Computed values

orthorhombic WB2 in #74; DFT-PBE; net spin moment: 0.00 Bohr magnetons per atom
KNbO2 in P63/mmc; HSEsol; net spin moment: 0.00 Bohr magnetons per atom
CoF2 in C2/m; r2SCAN+U; net spin moment: 0.00 Bohr magnetons per atom
Cu; DFT-r2SCAN; net spin moment: 0.00 Bohr magnetons per atom
hexagonal Th2RuHgPb2 in #186; DFT-r2SCAN; net spin moment: 0.00 Bohr magnetons per atom
MgZr2In5 in I4/mmm; DFT-r2SCAN; net spin moment: 0.00 Bohr magnetons per atom
NaBiTi2O6 in R3; DFT-r2SCAN; net spin moment: 0.00 Bohr magnetons per atom
orthorhombic Pr3Ni4Ge4 in #71; DFT-PBE (remark: 4f moments left out); net spin moment: 0.00 Bohr magnetons per atom
LaScTeO6 in P312; DFT-HSE06; net spin moment: 0.00 Bohr magnetons per atom
rhombohedral GeI2 in #166; r2SCAN+D4; net spin moment: 0.00 Bohr magnetons per atom
monoclinic BiBO3 in #13; HSE06+D3; net spin moment: 0.00 Bohr magnetons per atom
hexagonal KNaSe in #189; r2SCAN+rVV10; net spin moment: 0.00 Bohr magnetons per atom
cubic LiScPtSn in #216; DFT-r2SCAN; net spin moment: 0.00 Bohr magnetons per atom
rhombohedral Ce2Ir6Ge in #166; DFT-PBE; net spin moment: 0.00 Bohr magnetons per atom
orthorhombic BaSrCo2O5 in #47; r2SCAN+U; net spin moment: 0.00 Bohr magnetons per atom
CaO2 in I4/mmm; DFT-r2SCAN; net spin moment: 0.00 Bohr magnetons per atom